Calculated properties

reaction of Cl₂ with GeH₂(GeH₃)₂ in water to give HCl and GeHCl(GeH₃)₂, undissociated molecules at 1 mol/L in pure water, no explicit solvent; ωB97M-V/SMD//B3LYP-D4 (remark: checked against only a few measurements); Gibbs free energy change for the reaction at 25 °C -261.6 kJ/mol; ΔrE (electronic) -265.4 kJ/mol